Simulation summary

Q: What does HSE06 hybrid DFT give for MgGa2Te4 in No. 111?
A: The threshold energy for strong absorption (10 per micrometer) is 2.475 eV, the reflectivity at 589 nm is 27.37 %, the refractive index at a wavelength of 589 nm is 3.174, the extinction coefficient k at 589 nm is 0.239, the refractive index at a wavelength of 193 nm is 1.923 and the extinction coefficient k at 193 nm is 2.429.

Task: estimate the rVV10 result for CBrN in No. 107 (under an applied pressure of 4 GPa).
Answer: computed bandgap energy 3.56 eV

Task: estimate the r2SCAN-L result for MoW2Se3Te3 in No. 156 (under an applied pressure of 1 GPa).
Answer: electronic DOS in a window of about ±0.2 eV centered on the Fermi energy 0.366 states/eV per atom

Q: What does DFT (PBEsol) give for K2MnBr4 in I4/mmm (remark: not the ground state)?
A: The C33 is 36.85 GPa, the C44 is 5.22 GPa, the maximum spin magnetic moment on a single atom is 4.472 Bohr magnetons, the Poisson's ratio from the Hill-averaged bulk and shear moduli is 0.323, the aggregate compressional wave velocity VP is 3.029 km s⁻¹ and the shear sound speed (polycrystalline) is 1.550 km s⁻¹.

Task: estimate the DFT (PBEsol) result for KLaO2 in No. 194 (under an applied pressure of 10 GPa).
Answer: C33 140.0 GPa, C44 36.28 GPa, Poisson's ratio from the Hill-averaged bulk and shear moduli 0.324, aggregate compressional wave velocity VP 5.702 km s⁻¹, shear sound speed (polycrystalline) 2.911 km s⁻¹ and Debye temperature ΘD from the average sound velocity 383.0 K

Q: What does HSE06 hybrid DFT give for In4PAsSb2 in No. 39 (under an applied pressure of 0.5 GPa)?
A: The computed direct band gap is 0.387 eV.

Task: estimate the DFT-LDA result for TiMnCoSn in No. 216.
Answer: formation energy from the elements -0.32 eV per atom

Q: What does DFT (PBEsol) give for In3AsS3 in No. 11?
A: The lowest zone-center optical phonon frequency (negative if imaginary) is 34.43 cm^-1.

Q: What does MACE-MPA-0 (machine-learned potential) give for Sr3Bi2O8 in R-3m (remark: without LO-TO splitting)?
A: The highest phonon wavenumber at q = 0 (without LO–TO splitting) is 686 cm^-1.

Q: What does rev-vdW-DF2 give for Hf3NbO8 in No. 115 (-0.75% biaxial strain parallel to (001))?
A: The volume is 10.8 Å^3/atom.

Task: estimate the r2SCAN meta-GGA result for Sc5Pt4Li in No. 123 (-1.6% biaxial strain parallel to (001)).
Answer: volume 18.1 Å^3/atom

Q: What does PET-OMat-S (machine-learned potential) give for CuFeBr2I2 in No. 1 (+2% biaxial strain parallel to (010))?
A: The volume is 37.1 Å^3/atom.